DFT results

Crystal & Space group & Method & Remark & Result \\
\hline
CoFe$_3$V$_4$ & #123 & r2SCAN & metallic, and in good metals electrons carry most of the heat & B/G 1.50; longitudinal elastic wave velocity (v$_l$) 6.05 km s⁻¹; S-wave velocity V$_S$ 3.59 km s⁻¹; average acoustic velocity 3.98 km s⁻¹; θ$_{Debye}$ 512 K; lower limit of lattice thermal conductivity 1.4 W/(m·K) \\
Gd$_2$EuO$_4$ & #227 & r2SCAN & - & energy separation to the next valence band of the same spin 0.00 eV \\
Al$_3$MgCa$_2$ & #166 & r2SCAN & - & mean atoms-in-molecules (AIM) charge on Ca 1.27 e; mean atoms-in-molecules (AIM) charge on Mg 1.27 e; mean atoms-in-molecules (AIM) charge on Al -1.27 e \\
Sn$_3$Pd$_4$Y & #6 & r2SCAN & - & density of states at the Fermi energy 0.37 per eV per atom \\
Ga$_2$Ir$_2$La & #129 & r2SCAN & - & density of states at the Fermi energy 0.41 per eV per atom \\
RuPdAg$_2$F$_8$ & #2 & r2SCAN & - & Néel temperature 4.8 K; magnetic ordering temperature in the mean-field approximation 6.7 K; Curie–Weiss θ -3.0 K; magnon energy bandwidth 2.2 meV; highest magnon speed 0.83 km s⁻¹; slowest spin-wave velocity v$_{sw}$ 0.62 km s⁻¹ \\
Ba4Bi3CuO12 & I4/mmm & r²SCAN+U & - & electron occupation of the 3d subshell per copper atom 9.3; centroid of the occupied Cu 3d PDOS (E$_F$ = 0) -3.33 eV; electron occupation of the 2p subshell per oxygen atom 5.1; centroid of the occupied O 2p PDOS (E$_F$ = 0) -2.78 eV \\
SnAsTe3 & P21/m & r²SCAN+rVV10 & - & stiffness coefficient c$_{46}$ 5.7 GPa \\
ε-Tm$_2$S$_3$ & - & HSE06 & 4f levels left out & computed E$_g$ (direct) 3.79 eV \\
Mn$_3$NbTa$_2$ & #123 & r2SCAN & metallic, and in good metals electrons carry most of the heat & B/G 2.03; longitudinal elastic wave velocity (v$_l$) 5.80 km s⁻¹; S-wave velocity V$_S$ 3.16 km s⁻¹; average acoustic velocity 3.53 km s⁻¹; θ$_{Debye}$ 434 K; lower limit of lattice thermal conductivity 1.2 W/(m·K) \\
Hg3TeO6 & Ia-3 & r²SCAN shifted to the HSE06 gap & - & direct absorption coefficient at 589 nm 0.00 per μm; ideal solar cell efficiency for a 0.5 μm thick absorber with direct absorption only 1.8 % \\
EuTaO4 & P2/c & r2SCAN & - & stiffness coefficient c$_{46}$ -4.7 GPa \\